clean (010)-oriented NiSi surface (Pnma convention, b shorter than a and c), C atom (in CH3; bonded to 3 H, and to Si of the surface) of reacted Pt(MeCp)Me3 (split into C8H13Pt (on Si) and CH3 (on Si)), at a coverage of 0.89/nm²; RPBE ΔSCF on r²SCAN+rVV10 geometries (remark: its lab check passed, but had no case like this; the thin slab distorts; the surface is metastable, as it has a lower form; other products may be lower); core-level C 1s binding energy (from the Fermi level, calibrated to one measured line): 283.66 eV